First-principles data

RPBE gives adsorbed Ta cluster of size n = 4 on Mo(110) (unreacted on the surface) (remark: the same calculation in r2SCAN+rVV10 missed its lab check) an energy of the heaped or upright form less the flat-lying form of 2.69 eV.
r2SCAN+rVV10 predicts that an isolated slab with 6 metal-atom layers built from bulk ferroelectric Pca21 ZrO$_2$ in the (001) orientation (polar axis ∥ c, HCl coverage of 1 per 27 Å² cell on each face, face signs from as-cut P) (remark: not checked against measurements; the film left that phase as it relaxed, and what it became depends on the search) has a percent change in the distance between cation planes 1 and 2 with respect to the bulk (counting from the positively polarized surface) of 4.5 %, a percent change in the distance between cation planes 2 and 3 with respect to the bulk (counting from the positively polarized surface) of 4.2 %, a percent change in the distance between cation planes 3 and 4 with respect to the bulk (counting from the positively polarized surface) of 2.8 %, a percent change in the distance between cation planes 4 and 5 with respect to the bulk (counting from the positively polarized surface) of 4.1 % and a percent change in the distance between cation planes 5 and 6 with respect to the bulk (counting from the positively polarized surface) of 4.6 %.